* K2TeS3 [P21/c], Sb substituting for Te, 1 in 4: DFT-LDA total spin moment ms of the cell 0.999 Bohr magnetons, largest atomic spin magnetic moment 0.131 Bohr magnetons
* Pt3NiCuAl7 [No. 38], neutral Pt-site vacancy (next to 7 Al and 1 Ni), 24-site supercell, all Δμ = 0 relative to the elemental phases: MACE-MPA-0 (machine-learned potential) defect formation enthalpy ΔHf 3.21 eV
* Li2TlCl3 [Immm], (010) surface, 5.1 Å film: DFT-LDA ionisation energy 7.11 eV
* Sr2AuAl (11-20) surface [No. 160], 4.5-Å-thick slab: HSE06 hybrid DFT (remark: doubtful: it includes the strain energy of another functional's geometry) surface energy 0.60 J/m^2
* LaPtBN [No. 129]: HSE06 hybrid DFT density of states within about 0.2 eV of the Fermi energy 0.231 states/eV per atom
* VNi5, (110) film, about 9 Å thick ({311} on the underlying cubic axes), with Pd for the outermost Ni: HSE06 hybrid DFT work function φ 4.62 eV
* Y5PdIn4 (110) surface [No. 123], 7.4-Å-thick slab: DFT-LDA (remark: doubtful: it includes the strain energy of another functional's geometry) surface energy 1.23 J/m^2
* Ca4Zn3In [No. 139], neutral Ca-site vacancy, 32-site supercell, all Δμ = 0 relative to the elemental phases: DFT (PBEsol) (remark: doubtful) defect formation enthalpy ΔHf 1.62 eV
* CuC2N3 [No. 63]: rVV10 E_f 0.24 eV per atom
* CaPdAgSi2 [I-4m2]: DFT (PBEsol) density of states within about 0.2 eV of the Fermi energy 0.444 states/eV per atom, GH 42.37 GPa, Young's modulus E in the Hill approximation 112.1 GPa, elastic stiffness constant C11 160.8 GPa, elastic stiffness constant C12 53.27 GPa, elastic stiffness constant C13 89.35 GPa
* Zr2VAl3 [R-3m], neutral Zr-on-V antisite, 24-atom cell: DFT (PBEsol) density of states within about 0.4 eV of the Fermi energy 0.861 states/eV per atom
* Rb2PdF3Br (110) surface [No. 38], 5.4-Å-thick slab: HISS (remark: doubtful: it includes the strain energy of another functional's geometry) surface energy 0.23 J/m^2
* AgZn5 [No. 189], neutral B interstitial, 36-site supercell, μ_Zn at the Zn-rich limit: PET-OMat-S (machine-learned potential) defect formation enthalpy ΔHf 2.55 eV
* alpha-Nb2C [No. 62], Mn substitutional on Nb (site 2 of 2), 1-in-16 replacement: r2SCAN meta-GGA density of states within about 0.4 eV of the Fermi energy 0.390 states/eV per atom, DOS spin polarization near EF 4.86 %, total spin moment ms of the cell 1.8 Bohr magnetons, largest atomic spin magnetic moment 2.664 Bohr magnetons
* Pd2P [No. 157], neutral H interstitial, 27 atoms per supercell: rMS-RPBEl density of states within about 0.4 eV of the Fermi energy 0.452 states/eV per atom
* Mo4Co4GeSi3 [C2], Al substituting for Si (site 1 of 2), 1 in 9: r2SCAN meta-GGA lattice parameter a 4.828 Å, lattice parameter b 8.226 Å, unit-cell parameter c 7.442 Å, average distance from the dopant site to its 12 nearest neighbors 2.555 Å, ΔV_atom/V_atom 0.474 %